Relaxed structures from a DFT study of Ti on Si's site next to a vacancy of N in Si3N4 (P63/m)

They can include metastable forms and reference structures, such as a clean host or a free molecule. Learned potentials proposed many of the starting structures, and made any amorphous part.

A periodic cell (N95Si71Ti, charge -1), relaxed in DD-r2SCAN (24.8% exact exchange):
167
Lattice="0 -13.1054 0 11.3496 -6.5527 0 -3.7832 6.5527 11.5686" pbc="T T T"
N 8.576 -15.267 0.721
Si 5.367 -14.612 0.725
Si 9.97 -14.248 0.724
N 5.176 -12.903 0.716
N 1.359 -11.151 0.726
N 8.939 -11.148 0.713
Si 7.357 -10.457 0.701
Si -0.217 -10.447 0.733
N -0.01 -8.739 0.714
N 4.776 -8.701 0.724
Si 1.571 -8.066 0.717
Si 9.171 -8.057 0.739
Si 6.183 -7.701 0.746
N 1.406 -6.35 0.718
N 8.963 -6.344 0.722
N 5.155 -4.581 0.718
Si 3.575 -3.89 0.722
N 1.031 -2.175 0.713
N 3.787 -2.185 0.724
Si 2.413 -1.15 0.723
N 7.577 -8.734 0.813
N 6.479 -10.874 2.065
N 0.015 -4.369 2.143
N 10.326 -17.497 2.175
Si 7.776 -15.766 2.17
N 6.2 -15.059 2.17
N 2.373 -13.316 2.171
N 9.951 -13.305 2.164
Si 5.163 -11.933 2.16
Si 2.186 -11.601 2.175
Si 9.755 -11.573 2.197
N 3.759 -10.928 2.169
Si 3.965 -9.222 2.166
N 2.387 -8.522 2.162
N 10.031 -8.479 2.153
N 6.135 -6.738 2.168
Si 1.375 -5.403 2.166
Si 8.935 -5.424 2.186
Si 5.981 -5.029 2.169
N 2.779 -4.392 2.167
N 7.568 -4.368 2.169
Si 0.224 -2.665 2.167
N 8.578 -15.268 3.615
Si 5.373 -14.595 3.616
Si 9.968 -14.24 3.614
N 5.193 -12.881 3.616
N 1.349 -11.155 3.619
N 8.985 -11.106 3.615
Si -0.223 -10.444 3.619
Ti 7.25 -9.966 3.615
N -0.013 -8.737 3.615
N 4.723 -8.707 3.616
Si 9.089 -8.175 3.615
Si 1.571 -8.067 3.615
Si 6.188 -7.71 3.614
N 8.954 -6.383 3.616
N 1.405 -6.349 3.614
N 5.156 -4.571 3.613
Si 3.577 -3.883 3.612
N 1.038 -2.188 3.616
N 3.792 -2.175 3.616
Si 2.411 -1.153 3.618
Si 8.935 -5.424 5.047
Si -1.594 -5.02 5.033
Si 5.162 -11.934 5.072
Si 2.185 -11.601 5.062
N 3.758 -10.928 5.066
Si 3.964 -9.222 5.065
N 2.387 -8.523 5.068
N -1.399 -6.752 5.064
N 6.135 -6.739 5.061
Si 1.375 -5.403 5.062
Si 5.982 -5.029 5.057
N 0.016 -4.369 5.088
N 2.78 -4.392 5.056
N 7.568 -4.368 5.058
Si 0.224 -2.665 5.065
Si 7.776 -2.661 5.06
N 6.201 -1.954 5.063
N -1.318 -1.927 5.077
N 2.374 -0.211 5.065
N -1.024 2.161 5.064
N 6.478 -10.875 5.165
N 7.576 -8.735 6.415
N 8.576 -15.268 6.508
N 5.174 -12.903 6.517
N 1.357 -11.153 6.513
N 8.939 -11.146 6.517
Si 7.356 -10.457 6.529
Si -0.219 -10.447 6.508
N -0.011 -8.739 6.515
N 4.776 -8.702 6.507
Si 1.57 -8.066 6.512
Si 9.171 -8.058 6.491
Si -1.38 -7.694 6.504
Si 6.183 -7.702 6.483
N 1.406 -6.35 6.51
N 8.964 -6.345 6.51
N 5.157 -4.581 6.507
Si 3.577 -3.89 6.5
N 1.031 -2.174 6.519
N 3.788 -2.184 6.511
Si 5.368 -1.506 6.509
Si 2.414 -1.151 6.513
N 6.173 -6.765 7.941
Si 5.989 -5.046 7.945
N 2.775 -4.389 7.942
Si 5.163 -11.95 7.956
N 3.784 -10.917 7.954
N 6.559 -10.935 7.987
Si 3.987 -9.209 7.952
N 2.405 -8.519 7.957
N -1.4 -6.758 7.957
Si 1.376 -5.402 7.952
Si -1.581 -5.04 7.953
N 0.004 -4.368 7.966
N 7.568 -4.367 7.95
Si 0.212 -2.661 7.954
Si 7.775 -2.659 7.953
N -1.368 -1.959 7.951
N 6.198 -1.957 7.957
N 2.387 -0.205 7.96
Si -2.41 1.15 7.951
Si 2.201 1.511 7.954
N -1.015 2.165 7.958
Si 7.364 -10.447 9.417
N -0.001 -8.738 9.405
N 4.792 -8.712 9.398
N 7.567 -8.737 9.38
Si 1.581 -8.062 9.403
Si -1.375 -7.701 9.401
Si 6.192 -7.703 9.392
N 1.403 -6.346 9.398
N -2.408 -4.592 9.408
N 5.16 -4.598 9.39
Si 3.584 -3.895 9.382
N 1.01 -2.158 9.403
N 3.787 -2.184 9.414
Si -2.2 -1.51 9.393
Si 5.37 -1.506 9.404
Si 2.41 -1.15 9.407
N -2.381 0.206 9.397
N 5.184 0.209 9.404
N 1.369 1.954 9.402
Si -0.208 2.659 9.401
N -2.771 4.389 9.399
N 3.783 -10.919 10.843
Si 3.991 -9.211 10.845
N 2.414 -8.512 10.846
N -1.398 -6.757 10.846
N 6.169 -6.76 10.838
Si 1.381 -5.398 10.846
Si 5.985 -5.043 10.845
N 2.778 -4.382 10.811
N 7.569 -4.369 10.834
Si 0.205 -2.656 10.848
Si 7.778 -2.662 10.847
N -1.378 -1.965 10.841
N 6.199 -1.957 10.847
Si -2.409 1.149 10.844
Si 2.203 1.508 10.848
N -1.011 2.162 10.845
Si 5.156 -11.954 10.851
N 6.551 -10.938 10.855
Si -1.579 -5.04 10.853
N 0.004 -4.364 10.852
N 2.39 -0.211 10.856

A periodic cell (N95Si71Ti, net moment 1 μB), relaxed in r2SCAN:
167
Lattice="0 -13.173 0 11.4081 -6.5865 0 -3.8027 6.5865 11.6245" pbc="T T T"
N 8.624 -15.344 0.726
Si 5.388 -14.698 0.723
Si 10.029 -14.323 0.728
N 5.196 -12.979 0.715
N 1.371 -11.205 0.731
N 8.979 -11.209 0.716
Si -0.211 -10.497 0.737
Si 7.393 -10.517 0.693
N 0.003 -8.781 0.729
N 4.814 -8.754 0.723
Si 1.596 -8.104 0.729
Si 9.202 -8.098 0.735
Si 6.216 -7.741 0.733
N 1.41 -6.381 0.726
N 9.008 -6.377 0.729
N 5.177 -4.615 0.724
Si 3.588 -3.915 0.726
N 1.012 -2.171 0.728
N 3.797 -2.201 0.728
Si 2.419 -1.157 0.729
N 7.605 -8.786 0.814
N 6.518 -10.966 2.077
N 10.385 -17.582 2.187
Si 7.816 -15.837 2.181
N 6.227 -15.142 2.179
N 2.389 -13.381 2.182
N 10 -13.374 2.178
Si 5.171 -12.021 2.166
Si 2.199 -11.658 2.186
Si 9.804 -11.643 2.195
N 3.786 -10.983 2.184
Si 4.016 -9.275 2.174
N 2.44 -8.549 2.184
N 10.034 -8.539 2.181
N 6.194 -6.777 2.175
Si 1.375 -5.428 2.177
Si 8.983 -5.429 2.183
Si 6.014 -5.048 2.178
N 0.001 -4.387 2.164
N 2.784 -4.414 2.179
N 7.606 -4.382 2.18
Si 0.208 -2.676 2.183
N 8.624 -15.341 3.634
Si 5.394 -14.684 3.634
Si 10.027 -14.317 3.633
N 5.215 -12.96 3.634
N 1.362 -11.207 3.636
N 9.011 -11.17 3.633
Si -0.216 -10.493 3.638
Ti 7.288 -10.157 3.633
N 0 -8.778 3.633
N 4.868 -8.799 3.632
Si 1.592 -8.102 3.632
Si 9.152 -8.131 3.634
Si 6.263 -7.709 3.632
N 1.404 -6.378 3.631
N 8.999 -6.386 3.635
N 5.178 -4.607 3.63
Si 3.589 -3.908 3.629
N 1.019 -2.178 3.634
N 3.803 -2.192 3.634
Si 2.419 -1.157 3.635
Si 5.171 -12.021 5.101
Si 2.198 -11.658 5.087
N 3.785 -10.983 5.085
Si 4.016 -9.275 5.091
N 2.439 -8.55 5.08
N -1.408 -6.787 5.089
N 6.194 -6.777 5.088
Si 1.375 -5.428 5.084
Si 8.983 -5.429 5.087
Si -1.604 -5.056 5.071
Si 6.015 -5.048 5.083
N 0.001 -4.386 5.101
N 2.784 -4.414 5.079
N 7.607 -4.383 5.084
Si 0.208 -2.675 5.084
Si 7.817 -2.664 5.087
N -1.373 -1.952 5.087
N 6.227 -1.969 5.089
N 2.389 -0.208 5.088
N -1.023 2.177 5.089
N 6.518 -10.966 5.189
N 8.624 -15.344 6.542
N 1.369 -11.206 6.542
N 8.98 -11.207 6.55
Si -0.213 -10.496 6.542
N 0.002 -8.781 6.536
N 4.814 -8.755 6.542
N 7.606 -8.787 6.45
Si 1.595 -8.104 6.535
Si 9.202 -8.098 6.534
Si -1.38 -7.736 6.538
Si 6.216 -7.741 6.53
N 1.41 -6.382 6.536
N 9.009 -6.377 6.541
N 5.178 -4.615 6.536
Si 3.59 -3.916 6.53
N 1.012 -2.171 6.539
N 3.798 -2.201 6.542
Si 5.389 -1.524 6.544
Si 2.419 -1.157 6.541
N 5.195 -12.978 6.553
Si 7.393 -10.517 6.573
Si 5.185 -12.018 7.999
N 3.803 -10.977 7.992
N 6.589 -10.997 8.028
Si 4.01 -9.26 7.994
N 2.425 -8.559 7.99
N -1.406 -6.794 7.997
N 6.206 -6.799 7.984
Si 1.38 -5.433 7.988
Si -1.59 -5.07 7.997
Si 6.019 -5.07 7.986
N 0 -4.391 7.998
N 2.784 -4.413 7.979
N 7.607 -4.39 7.988
Si 0.206 -2.675 7.989
Si 7.815 -2.672 7.994
N -1.383 -1.971 7.989
N 6.227 -1.974 7.997
N 2.395 -0.208 7.995
Si -2.421 1.158 7.994
Si 2.212 1.517 7.992
N -1.02 2.177 7.994
N -0.002 -8.785 9.447
N 4.818 -8.759 9.445
N 7.606 -8.784 9.428
Si 1.589 -8.107 9.443
Si -1.383 -7.743 9.448
Si 6.224 -7.744 9.442
N 1.407 -6.383 9.439
N 5.182 -4.623 9.435
Si 3.598 -3.918 9.424
N 1.013 -2.171 9.442
Si -2.212 -1.518 9.444
Si 5.393 -1.518 9.449
Si 2.419 -1.158 9.446
N -2.394 0.206 9.444
N 1.375 1.964 9.447
Si -0.21 2.672 9.447
N -2.789 4.414 9.449
Si 7.402 -10.503 9.465
N -2.422 -4.617 9.455
N 3.802 -2.199 9.461
N 5.211 0.206 9.453
Si 5.184 -12.015 10.902
N 3.803 -10.976 10.899
N 6.586 -10.995 10.912
Si 4.012 -9.258 10.899
N 2.425 -8.56 10.896
N -1.409 -6.794 10.902
N 6.203 -6.796 10.893
Si 1.383 -5.433 10.892
Si -1.588 -5.069 10.906
Si 6.015 -5.071 10.894
N 0.003 -4.39 10.904
N 2.787 -4.411 10.863
N 7.605 -4.391 10.892
Si 0.207 -2.674 10.895
Si 7.812 -2.675 10.901
N -1.378 -1.971 10.897
N 6.222 -1.972 10.904
N 2.401 -0.211 10.903
Si -2.423 1.155 10.898
Si 2.213 1.517 10.898
N -1.019 2.173 10.898
